Simulation summary

crystal	symmetry	functional	result
CrTi(PO4)3	P1	r2SCAN+U	volume 12.8 Å³/atom
Co$_{3}$RhSb$_{4}$	P2/m	DFT (r2SCAN)	states at the Fermi level 0.49 per eV per atom
PuHfO$_{3}$	Pnma	r2SCAN+U	largest spin moment within a sphere 5.05 μB; best other order less best altermagnet -19 meV per magnetic atom
Sc$_{2}$CuSi	P2$_{1}$/m	DFT (r2SCAN)	elastic constant (C44) 77.9 GPa; elastic constant (C55) 44.8 GPa; elastic constant (C66) 76.4 GPa; elastic constant (C15) 0.6 GPa; elastic constant (C25) -7.2 GPa; elastic constant (C35) 18.4 GPa